Simulation summary

compound & symmetry & theory & result \\
\hline
monoclinic As3C3Ti4V2 & #15 & r2SCAN & calculated band gap 0.00 eV \\
orthorhombic Br5CdLiTl2 & #36 & r2SCAN+rVV10 & energy of formation -1.16 eV per atom \\
monoclinic AuCa2Ga & #11 & r2SCAN & field gradient Vzz (Ga) -1.56 ×10²¹ V/m²; field gradient's asymmetry (Ga) 0.28; quadrupole coupling size (Ga) 6.45 MHz; highest NQR line (Ga) 3.26 MHz \\
Ca2Au6Si3 & P-62m & r2SCAN & nearest neighbours (Au–Si) 2.41 Å; nearest neighbours (Ca–Au) 3.06 Å \\
orthorhombic In4PdPtSr2 & #38 & r2SCAN & elastic constant (C44) 26.3 GPa; elastic constant (C55) 25.7 GPa; elastic constant (C66) 52.0 GPa \\
tetragonal La4OSb2 & #139 & r2SCAN+rVV10 & states at the Fermi level 0.74 per eV per atom \\
Y4Mg3Ru2 & P2/m & r2SCAN & interband ε2 (3 eV) 11; interband ε2 (5 eV) 4.7 \\
tetragonal Ag2AlAu2InLi2 & #115 & r2SCAN & volume 16.4 Å³ per atom \\
Cu2HfS3 & C2/m & r2SCAN & r2SCAN gap without the coupling 0.80 eV \\
tetragonal Te7Y4 & #111 & r2SCAN+rVV10 & elastic constant (C11) 110 GPa; elastic constant (C12) 35.0 GPa; elastic constant (C13) 35.2 GPa; elastic constant (C33) 116 GPa; elastic constant (C44) 29.8 GPa; elastic constant (C66) 26.6 GPa \\
trigonal Cl9Hg2NiRb3 & #164 & r2SCAN+U+rVV10 & volume 26.6 Å³ per atom \\
monoclinic GdLi4O6Os & #5 & r2SCAN & field gradient Vzz (Gd) 14.4 ×10²¹ V/m²; field gradient's asymmetry (Gd) 0.11; quadrupole coupling size (Gd) 441 MHz; highest NQR line (Gd) 221 MHz \\
hexagonal N3SnY4 & #194 & r2SCAN & field gradient Vzz (Sn) -35.0 ×10²¹ V/m²; field gradient's asymmetry (Sn) 0.00 \\
SrY2H8 & Immm & r2SCAN & mean electron mass 1.10 electron masses \\
monoclinic Hg3K2S8Si2 & #5 & r2SCAN+rVV10 & distance to the next valence band 0.36 eV \\
tetragonal CoLa2Mg & #123 & r2SCAN & interband ε2 (3 eV) 10; interband ε2 (5 eV) 5.0 \\
tetragonal AlHfPt5 & #123 & r2SCAN & energy of formation -1.03 eV per atom \\
orthorhombic Al3BaPt2 & #63 & r2SCAN & interband ε2 (3 eV) 11; interband ε2 (5 eV) 6.9 \\
orthorhombic GaMn2O7Sr2Y & #46 & r2SCAN+U & electron mass (along c) 0.51 m_e; electron mass (along b) 0.54 m_e; electron mass (along a) 1.3 m_e \\
rhombohedral AgBr6Pb2Rb & #146 & r2SCAN+rVV10 & nearest neighbours (Ag–Br) 2.86 Å; nearest neighbours (Pb–Br) 2.96 Å; nearest neighbours (Rb–Br) 3.28 Å \\
cubic Au6InSr12 & #204 & r2SCAN & bulk modulus 22 GPa \\
orthorhombic GePdTi & #62 & r2SCAN & nearest neighbours (Pd–Ge) 2.46 Å; nearest neighbours (Ti–Ge) 2.65 Å \\
TaRuGe & Ima2 & r2SCAN & calculated band gap with spin-orbit coupling 0.00 eV \\
tetragonal Al4Ga3GeSr2 & #115 & r2SCAN & nearest neighbours (Ga–Al) 2.55 Å; nearest neighbours (Al–Ge) 2.62 Å; nearest neighbours (Sr–Al) 3.41 Å \\